a free-standing (001) film of 6 cation layers cut from polar orthorhombic (Pca21) Hf0.5Zr0.5O2 (polar axis c, Hf and Zr in alternate planes, with 1 × (O replaced by 2 F) on each face per 26 Å² cell, faces named by its polarization as cut) was studied in HSE06 on r²SCAN+rVV10 geometries (remark: not checked against measurements), where its energy of the parent bulk crystal relative to the bulk monoclinic (P21/c) phase equals 67.1 meV per cation.
one Cl atom replacing one O atom in a-InGaZnO4 cooled at a rate of 270 K ps⁻¹ (nearest neighbors of the original O atom: Ga (1.83 Å), Zn (2.02 Å), In (2.14 Å), In (2.21 Å), EF = EC, vs. ½Cl2 and ½O2) was studied in DFT-r2SCAN (remark: a learned potential made the glass; not checked against measurements; one site in one model), where its formation energy at charge +1 equals 2.58 eV.
Within r²SCAN with semicore states, an In atom (bonded to 5 O at 2.04 to 2.21 Å) in amorphous In-Ga-Zn oxide (In:Ga:Zn = 4:1:1) (defect-free, quenched sample 4) (remark: such values missed their lab check, which had only other elements; a learned potential made the glass) is found to have an indium-115 quadrupolar coupling C_Q of -248 MHz.
F_C in 4H-SiC (quasi-cubic (k) C site, total magnetic moment 1 μB for q = 0 and 0 μB for q = -1, metastable configuration for q = -1) was studied in DFT-r2SCAN (remark: one charge would lose its carrier to a band), where its mass-weighted structural difference ΔQ = (Σ mi ΔR_i²)^½ between charge states 0 and -1 equals 1.18 amu^½ Å and its maximum atomic displacement between charge states 0 and -1 equals 0.17 Å.
Within optB88-vdW//r²SCAN+rVV10, H2 adsorbed on a full inhibitor layer of acetylacetone (enol) (bound by Hacac + OH* → C5H7O2* + H2O; 3.0 per nm²) on hydroxylated m-ZrO2(-111) slab carrying 4.5 bridging OH per nm² (1.33 nm² supercell) (remark: r2SCAN+rVV10 missed its lab check on layers' densities and losses) is found to have an E_ads of the molecule (negative = bound) of -0.09 eV.
cubic (zinc blende) Al0.75Sc0.25N with compensating V_cation and V_N at 4.17% and 4.17% of their respective sublattices (cell and ions relaxed to zero stress, single Al34Sc12N46 SQS cell) was studied in r²SCAN+rVV10 (remark: not checked against measurements), where its energy difference from the wurtzite phase, E − E_wurtzite equals 112.4 meV per formula unit.
Si-doped tetragonal ZrO2 (P42/nmc) with 6.25% of the cation sites substituted (coherent with the (111) plane of the polar phase at +2% biaxial strain, in its own most stable orientation, one SQS supercell (Zr30Si2O64)) was studied in r²SCAN+rVV10 (remark: the tetragonal cell is distorted, and is tetragonal only on average), where its average Bader charge of Si equals 3.30 e, its average Bader charge of Zr equals 2.69 e and its average Bader charge of O equals -1.37 e.
the surface reaction cyclo[CH(SiCl)CHCHCHCH](ads) → Cp(ads) + SiCl(ads) on δ-Ni2Si(100) with Ni termination (b < a < c setting) was studied in harmonic transition-state theory on r²SCAN+rVV10//rev-vdW-DF2 (remark: the same calculation in rev-vdW-DF2 missed its lab check on barriers), where its base-10 logarithm of the forward reaction rate constant in s⁻¹ at 200 °C equals 6.4, its base-10 logarithm of the forward reaction rate constant in s⁻¹ at 300 °C equals 7.7, its base-10 logarithm of the forward reaction rate constant in s⁻¹ at 400 °C equals 8.6 and its 300 °C reverse rate constant per site at unit coverages, log10(k/s⁻¹) equals 9.1.
Within ωB97M-V/SMD//B3LYP-D4 with 12 explicit outer waters, [V(NH3)(H2O)5]³⁺ in aqueous solution (triplet state, octahedral geometry) is found to have a total IAO charge of the explicit outer hydration shell of 0.89 e.
Ag at the coincidence-site interface formed by Cu(111) and 3C-SiC(-1-1-1) with C termination (one solute atom per 0.72 nm², with SiC strained -1.4% and -1.4% to fit a 13:9 surface-cell match at 13.9° rotation) was studied in DFT-r2SCAN (remark: this method missed its lab check; an idealized interface, with no sites tried inside the SiC), where its Rice-Wang change in work of separation per solute atom, solute on the Cu fracture surface (negative if embrittling) equals -0.54 eV and its change in ideal work of separation per area, solute remaining on the Cu surface equals -0.12 J/m^2.
A vacancy of O in HfO2 (Pca21) (charge -1, spin 1/2, on the O site with 4 Hf at a mean 2.18 Å, about C1 symmetry, nucleus: O with 3 Hf at 2.02 to 2.17 Å, 5.5 Å from the atom with the most spin) was studied in DD-PBE0 on HSE06 geometries (remark: the electron may be partly the host's own), where its isotropic ¹⁷O HFCC equals -7.10 MHz, its A_dip(¹⁷O) (A∥ = A_iso + 2A_dip) equals -0.83 MHz, its ¹⁷O CQ equals 1.68 MHz and its Voronoi atomic spin population ρ equals 0.007 electrons.
Within harmonic transition-state theory on RPBE//rev-vdW-DF2, SiH4* + Br* → SiH3* + HBr* on Si-terminated tetragonal WSi2(112) is found to have a log10 k_fwd (s⁻¹ per site, unit coverages) at 200 °C of -4.2, a log10 k_fwd (s⁻¹ per site, unit coverages) at 300 °C of -1.5, a log10 k_fwd (s⁻¹ per site, unit coverages) at 400 °C of 0.4 and a 300 °C reverse rate constant per site at unit coverages, log10(k/s⁻¹) of 4.9.
gaseous Fe(CO)3(NH3) (name: amminetricarbonyliron) was studied in binary-encounter-Bethe (BEB) theory on Hartree-Fock orbitals with an ωB97M-V threshold (remark: not checked against measurements; Hartree-Fock's electronic state may differ from DFT's), where its total EI cross section (50 eV) equals 12.2 Å², its total EI cross section (70 eV) equals 13.7 Å², its total EI cross section (100 eV) equals 14.1 Å², its total EI cross section (200 eV) equals 12.2 Å², its total EI cross section (500 eV) equals 7.77 Å² and its total EI cross section (1000 eV) equals 4.88 Å².
Within rev-vdW-DF2//r²SCAN+rVV10, the reaction SnCl2* + F* + SiCl4(g) → SnCl3* + SiFCl3(g) at a top Sn atom (originally bonded to 5 O and 1 F) on rutile SnO2(110) fluorinated to a coverage of 9.3 F atoms/nm² (1.29 nm² surface cell) (remark: not checked against measurements; a state may be metastable; sensitive to the slab's thickness) is found to have a ΔE_uptake of the ligand of -0.67 eV.
Within r²SCAN+rVV10, a single Ta adatom on bare TiN(111), ending in Ti (remark: this method missed its lab check on barriers; the program warned about an electronic state; the slab's magnetism may be an artefact) is found to have an adatom migration barrier for hopping in the most favourable direction of 0.258 eV.
Within ωB97M-V//ωB97X-D3(BJ), electron-impact ion-pair formation from gas-phase LuOCl giving LuO⁺ and Cl⁻ (remark: not checked against measurements) is found to have a thermochemical threshold at 0 K of 7.71 eV.